{"compound": "the reaction SiBr* → Br* + Si* on Si-terminated hexagonal MoSi2(10-11)", "method": "r²SCAN+rVV10//rev-vdW-DF2", "remark": "the same calculation in rev-vdW-DF2 missed its lab check", "forward activation barrier from the adsorbed reactant [eV]": 0.66}
{"compound": "surface dissociation step CoH(PF3)2* + * → Co(PF3)2* + H* on Co/Si-terminated CoSi(100)", "method": "optB88-vdW//rev-vdW-DF2", "remark": "the same calculation in rev-vdW-DF2 missed its lab check", "forward activation barrier from the adsorbed reactant [eV]": 0.43}
{"compound": "CCHCHCHCCHCHC* → CCHCHCHC* + CHCHC* on Rh(111) precovered with 4.0 N atoms/nm²", "system": "supercell area of 1.01 nm²", "method": "RPBE//rev-vdW-DF2", "remark": "the layer rearranges into a higher form than its reference, and a lower one may exist", "forward activation barrier from the adsorbed reactant [eV]": 1.14, "reverse barrier height, Eb,rev, from products at infinite separation on the surface [eV]": 1.35, "transition-state energy relative to that on the clean surface, both referenced to the gas phase [eV]": 0.93}
{"compound": "the reaction SiClF2* → SiClF* + F* on Ni/Si-terminated NiSi(010) (axes b < a < c)", "method": "RPBE//rev-vdW-DF2", "forward activation barrier from the adsorbed reactant [eV]": 0.43}
{"compound": "reaction Ti(N(CH3)2)* → Ti* + N(CH3)2* on Al-terminated γ-TiAl(110)", "method": "RPBE//rev-vdW-DF2", "remark": "may include the slab's own magnetism", "forward activation barrier from the adsorbed reactant [eV]": 1.02}
{"compound": "C2H5(ads) → C2H4(ads) + H(ads) on θ-CuAl2(001) (Al termination, O precoverage 10.9 nm⁻²)", "system": "supercell area of 1.46 nm²", "method": "rev-vdW-DF2", "remark": "this method missed its lab check on clean surfaces' barriers; the surface itself rearranges; an adsorbed state may be short-lived; the layer has a lower arrangement that the search missed; may include a further rebuilding of the surface", "forward activation barrier from the adsorbed reactant [eV]": 1.36}
{"compound": "reaction cyclo[CH(SiI)CHCHCHCH]* → cyclo[CH(Si)CHCHCHCH]* + I* on Si-terminated TiSi(210) (axes b < c < a)", "method": "r²SCAN+rVV10//rev-vdW-DF2", "remark": "the same calculation in rev-vdW-DF2 missed its lab check", "forward activation barrier from the adsorbed reactant [eV]": 0.86}
{"compound": "bond scission of adsorbed Al(CH3O)I2 that gives AlI2* and CH3O* on the Al-terminated (110) surface of Al3Ta", "method": "rev-vdW-DF2", "remark": "this method missed its lab check; a stray imaginary mode, so a lower structure may lie near", "forward activation barrier from the adsorbed reactant [eV]": 0.91, "apparent activation energy relative to the gas-phase reactant [eV]": -2.17}
{"compound": "the reaction SiH3* → SiH2* + H* on W(110)", "method": "rev-vdW-DF2", "remark": "this method missed its lab check", "forward activation barrier from the adsorbed reactant [eV]": 0.05}
{"compound": "*AlBrI2 → *AlBrI + *I on Al3Ti(110) (Al-terminated)", "method": "rev-vdW-DF2", "remark": "this method missed its lab check", "forward activation barrier from the adsorbed reactant [eV]": 0.02, "apparent activation energy relative to the gas-phase reactant [eV]": -2.34}
{"compound": "elementary step CH3CCHCC* + * → CH3CCH* + C2* on Mo(321)", "method": "r²SCAN+rVV10//rev-vdW-DF2", "remark": "the same calculation in rev-vdW-DF2 missed its lab check; the barrier may be far too high, as the path may not begin at the reactant's lowest pose", "forward activation barrier from the adsorbed reactant [eV]": 0.69}
{"compound": "*CH2NH → *CH2N + *H on Mo3Si(110) (Si-terminated)", "method": "RPBE//rev-vdW-DF2", "forward activation barrier from the adsorbed reactant [eV]": 1.45, "apparent activation energy relative to the gas-phase reactant [eV]": 0.52}
{"compound": "the reaction IrF6* → IrF5* + F* on Ir(111) precovered with 3.9 NH per nm²", "system": "1.03 nm² cell", "method": "optB88-vdW//rev-vdW-DF2", "remark": "the same calculation in rev-vdW-DF2 missed its lab check on clean surfaces' barriers; the layer has a lower arrangement that the search missed; the barrier may be far too high, as the path may not begin at the reactant's lowest pose; the search may have missed a lower arrangement of the layer", "forward activation barrier from the adsorbed reactant [eV]": 0.43, "apparent activation energy relative to the gas-phase reactant [eV]": -2.81, "transition-state energy relative to that on the clean surface, both referenced to the gas phase [eV]": -0.47}
{"compound": "the reaction CH2C(CH)OH* → CH2C(CH)O* + H* on Ni(111)", "method": "RPBE//rev-vdW-DF2", "forward activation barrier from the adsorbed reactant [eV]": 1.07}
{"compound": "*SiICH2CHCH2 → *SiCH2CHCH2 + *I on CoSi2(111) (Si-terminated)", "method": "r²SCAN+rVV10//rev-vdW-DF2", "remark": "the same calculation in rev-vdW-DF2 missed its lab check", "forward activation barrier from the adsorbed reactant [eV]": 0.52}
{"compound": "the reaction CCHCHCC* → CHCC* + CHC* on Al/Ni-terminated NiAl(110)", "method": "optB88-vdW//rev-vdW-DF2", "remark": "the same calculation in rev-vdW-DF2 missed its lab check", "forward activation barrier from the adsorbed reactant [eV]": 1.64}